Compound	Space group	Theory	Result
Cs3Mg2PuCl9	P-3m1	r2SCAN+rVV10	nearest neighbours (Mg–Cl) 2.49 Å; nearest neighbours (Pu–Cl) 2.80 Å; nearest neighbours (Cs–Cl) 3.65 Å
RbNiRhS3	P21/m	r²SCAN	electron mass (along b) 4.3 m_e; electron mass (at 12° from [101]) 20 m_e